Calculated properties

With ωB97X-D3(BJ), we obtain for gaseous Ru(allyl)Br (name: (allyl)bromoruthenium) a Hirshfeld charge on Ru of 0.42 e, a Hirshfeld partial charge on the allyl moiety of -0.08 e, a Hirshfeld charge on Br of -0.35 e, a Hirshfeld spin density on Ru of 1.93, a Hirshfeld spin population on the allyl ligand of 0.02 and a Hirshfeld spin density on Br of 0.06.
Calculations on gaseous RuOCl⁺ (singlet, cation of: chlorooxoruthenium) with ωB97X-D3(BJ) yield a Hirshfeld charge on Ru of 1.00 e, a Hirshfeld charge on O of -0.03 e and a Hirshfeld charge on Cl of 0.03 e.
With ωB97X-D3(BJ), we obtain for gaseous Ru(O)H2⁻ (doublet, anion of: dihydridooxoruthenium) a Hirshfeld charge on Ru of -0.09 e, a Hirshfeld charge on O of -0.47 e, a Hirshfeld atomic charge of each H of -0.22 e, a Hirshfeld spin density on Ru of 0.81, a Hirshfeld spin density on O of 0.19 and a Hirshfeld atomic spin population of each H of 0.00.
Calculations on gaseous RuS (name: ruthenium monosulfide) with ωB97X-D3(BJ) yield a Hirshfeld charge on Ru of 0.32 e, a Hirshfeld charge on S of -0.32 e, a Hirshfeld spin density on Ru of 3.14 and a Hirshfeld spin density on S of 0.86.
Calculations on gaseous RuH2(CO)3⁻ (doublet, anion of: tricarbonyldihydridoruthenium) with ωB97X-D3(BJ) yield a Hirshfeld charge on Ru of 0.01 e, a least positive Hirshfeld partial charge among the hydrogen atoms of -0.15 e, a most positive Hirshfeld charge on a single H atom of -0.12 e, a net charge on each carbonyl ligand from Hirshfeld population analysis of -0.25 e, a Hirshfeld spin density on Ru of 0.40 and a lowest Hirshfeld spin population on a single H atom of 0.01.
With ωB97X-D3(BJ), we obtain for gaseous RuCpH(CO)2⁺ (doublet, cation of: dicarbonyl(cyclopentadienyl)hydridoruthenium) a Hirshfeld charge on Ru of 0.41 e, a Hirshfeld charge on the Cp ligand of 0.37 e, a Hirshfeld partial charge on the terminal hydrogen bound to the central ruthenium of -0.01 e, a net charge on each carbonyl ligand from Hirshfeld population analysis of 0.11 e, a Hirshfeld spin density on Ru of 0.62 and a Hirshfeld spin density on the cyclopentadienyl ligand of 0.21.
With ωB97X-D3(BJ), we obtain for gaseous Ru(allyl)Cl(CO)2 (name: (allyl)dicarbonylchlororuthenium) a Hirshfeld charge on Ru of 0.35 e, a Hirshfeld partial charge on the allyl moiety of 0.03 e, a Hirshfeld charge on Cl of -0.35 e, a least positive Hirshfeld partial charge among the CO ligands of -0.04 e and a highest Hirshfeld charge on any carbonyl ligand of 0.01 e.
Calculations on gaseous RuO(OH)2 (name: dihydroxooxoruthenium) with ωB97X-D3(BJ) (remark: a ground state's spin is unsure) yield a Hirshfeld charge on Ru of 0.72 e, a Hirshfeld partial charge on the terminal oxygen bound to the central ruthenium of -0.32 e, a Hirshfeld charge per hydroxo ligand of -0.20 e, a Hirshfeld spin density on Ru of 1.51, a Hirshfeld atomic spin population of the lone oxygen atom on the central ruthenium of 0.39 and a Hirshfeld Nα − Nβ for each hydroxo ligand of 0.05.
With ωB97X-D3(BJ), we obtain for gaseous Ru(acac)2(CO)2 (name: bis(acetylacetonato)dicarbonylruthenium) a Hirshfeld charge on Ru of 0.45 e, a Hirshfeld charge on each acetylacetonato ligand of -0.23 e and a net charge on each carbonyl ligand from Hirshfeld population analysis of 0.00 e.
With ωB97X-D3(BJ), we obtain for gaseous RuCl2 (name: ruthenium dichloride) a Hirshfeld charge on Ru of 0.54 e, a Hirshfeld atomic charge of each Cl of -0.27 e, a Hirshfeld spin density on Ru of 3.47 and a Hirshfeld atomic spin population of each Cl of 0.27.
Calculations on gaseous Ru(CO)4(PH3)⁺ (doublet, cation of: tetracarbonyl(phosphine)ruthenium) with ωB97X-D3(BJ) yield a Hirshfeld charge on Ru of 0.24 e, a net charge on each carbonyl ligand from Hirshfeld population analysis of 0.11 e, a Hirshfeld fragment charge q(phosphine) of 0.32 e, a Hirshfeld spin density on Ru of 0.60, a ρ_spin per CO ligand (Hirshfeld) of 0.08 and a Hirshfeld spin on the phosphine ligand of 0.09.
Calculations on gaseous RuH(PF3)4⁺ (singlet, cation of: hydridotetrakis(trifluorophosphine)ruthenium) with ωB97X-D3(BJ) yield a Hirshfeld charge on Ru of 0.11 e, a Hirshfeld charge on H of -0.02 e, a least positive Hirshfeld charge on one trifluorophosphine ligand of 0.22 e and a most positive Hirshfeld charge on one trifluorophosphine ligand of 0.23 e.